Simulation summary

Hf3ZrV2N6 [#187], on the lattice of Hf3ZrNb2N6 by r2SCAN meta-GGA (remark: doubtful) => electron-phonon resistivity at 300 K 185.5 μΩ-cm
YAlGe [#187] by DFT (PBEsol) => electron-phonon resistivity at 300 K 31.8 μΩ-cm
YTiSi [#129] by DFT (PBEsol) => electron-phonon resistivity at 300 K 63.8 μΩ-cm
ordered Hf0.5Ti0.5Ru [#123], on the lattice of HfRu2In by DFT (PBEsol) => electron-phonon resistivity at 300 K 7.7 μΩ-cm
Hf2CN [Pnnm] by DFT (PBEsol) => electron-phonon resistivity at 300 K 33.0 μΩ-cm
TaIr2In [I4/mmm] by r2SCAN meta-GGA => electron-phonon resistivity at 300 K 22.5 μΩ-cm
CaIrGaSi [#160], on the lattice of CaIrGaAl by DFT (PBEsol) => electron-phonon resistivity at 300 K 26.0 μΩ-cm
Y4NS3 [Cmmm] by r2SCAN meta-GGA => electron-phonon resistivity at 300 K 39.2 μΩ-cm